According to harmonic transition-state theory on rev-vdW-DF2, the reaction HfCpCl3* + H* → HfCpCl2* + HCl* on Hf/N-terminated HfN(100) (remark: this method missed its lab check on barriers; freeing the products takes more than this barrier; only an estimate, as no saddle converged; a reactant or product has no intact minimum) has a log10 of the forward rate constant in s⁻¹ (200 °C, per site at unit coverages) of -14.5, a log10 of the forward rate constant in s⁻¹ (300 °C, per site at unit coverages) of -9.6 and a log10 of the forward rate constant in s⁻¹ (400 °C, per site at unit coverages) of -6.2. According to harmonic transition-state theory on r²SCAN+rVV10//rev-vdW-DF2, the reaction Ru(Me-amd)2(CO)2* → Ru(CH3NC(CH3)NCH2)(Me-amd)(CO)2* + H* on Ru(10-15) precovered with 5.9 Al per nm² (1.69 nm² cell, Me-amd: N,N'-dimethylacetamidinate) (remark: the same calculation in rev-vdW-DF2 missed its lab check on clean surfaces' barriers; may be too fast, as any rise to the separated fragments isn't counted) has a log10 of the forward rate constant in s⁻¹ (200 °C) of 6.1, a log10 of the forward rate constant in s⁻¹ (300 °C) of 7.5, a log10 of the forward rate constant in s⁻¹ (400 °C) of 8.5 and a log10 of the reaction probability per collision from the gas (300 °C) of 0.0.